Calculated properties

Calculations on In3GaP3Sb (Cm) with hybrid DFT (HSE06) yield a mean electron mass of 0.07 m_e.
With DFT (LDA), we obtain for HfO3Zn (R3c) (remark: doubtful: it includes the strain energy of another functional's geometry) an energy of formation of -3.00 eV/atom.
With HSE12+SOC, we obtain for H8PdPtSr2 (C2/m) a calculated band gap of 2.56 eV.
Calculations on LaPdSb (F-43m) with hybrid DFT (HSE06) yield an elastic constant C44 of 32.52 GPa, a Poisson's ratio (Hill average) of 0.303, a longitudinal speed of sound in a polycrystal of 4.153 km/s, a transverse speed of sound in a polycrystal of 2.208 km/s and an elastic Debye temperature of 246.9 K.
With DFT (r2SCAN), we obtain for stannite-type Cu2SiTe4Zn (at 1.5 GPa) a lowest optical phonon at the zone centre (negative if imaginary) of 55.07 cm⁻¹.
Calculations on MgMoO4 (Cmcm) with DFT-PBEsol yield a hole mass (harmonic mean over directions) of 1.362 m_e, a shear modulus (Hill average) of 40.94 GPa, a Young's modulus (Hill average) of 100.6 GPa, a Poisson's ratio (Hill average) of 0.229 and a longitudinal speed of sound in a polycrystal of 5.466 km/s.
With HISS, we obtain for SbYZn6 (P4/mmm) (at the lattice parameters of YPd6Sb) a density of states within about 0.2 eV of the Fermi level of 0.374 states/eV per atom.
With DFT (LDA), we obtain for AgBiF4 (P4/mmm) a bulk modulus of 96 GPa.
With DFT (LDA), we obtain for AgCsMgTe2 (I-4m2) a hole mass (harmonic mean over directions) of 0.412 m_e.
With SCAN, we obtain for SSnTe (F-43m) a calculated band gap of 0.00 eV.
Calculations on PtRh2Ru3 (P3m1) with SevenNet-l3i5 (machine-learned potential) yield an energy of formation of 0.06 eV/atom.
Calculations on PdV2 (P4/nmm) with DFT-PBEsol yield a volume of 13.5 Å³/atom.
When O2Ti (Pbca) is measured, a = 9.19 Å (oP24, on the paper's own axes) and the density is 4.1 g/cm³ (brookite, specific gravity). Calculations on brookite (O2Ti) with DFT (r2SCAN) yield a lattice constant a of 5.131 Å, a lattice constant b of 9.191 Å, a lattice constant c of 5.456 Å, a density of 4.124 g/cm³ and a mean distance to the nearest neighbour of 1.877 Å.
With MACE-MPA-0 (machine-learned potential), we obtain for PtCoSi2 (P21) a bulk modulus of 207 GPa.
Experiment gives unstrained GaN (zinc blende, F-43m) an electronic permittivity of 5.35 (single crystal, 300 K) and a refractive index of 2.3 (infrared). Calculations on zincblende GaN (F-43m) (biaxially strained by +2.4% in the (110) plane) with DFT (r2SCAN) yield a lowest optical phonon at the zone centre (negative if imaginary) of 500.2 cm⁻¹, a mean electronic relative permittivity of 5.718 and a long-wavelength refractive index (mean over directions) of 2.391.
Calculations on Rb2InLuS4 (P2/m) with SCAN yield a hole mass (harmonic mean over directions) of 0.609 m_e.